First-principles data

According to r²SCAN, a randomly mixed alloy of Sc$_{0.75}$Lu$_{0.25}$Ag$_{4}$ (I4/m, #87) has a mixing energy of 0.9 meV atom⁻¹, a regular-solution interaction parameter of 0.023 eV per shared site, a mass per unit volume of 9.41 g cm⁻³ and a relative excess volume V^E/V$_{Vegard}$ of 0.0 %.

According to r2SCAN+U+rVV10, the (100) facet of Cs$_{2}$MnBr$_{4}$ (cesium manganese bromide) (Pnma, #62) (outermost layer Cs, subsurface Br and Cs, from the bulk band edges) has a conduction band minimum below the vacuum level of 1.08 eV.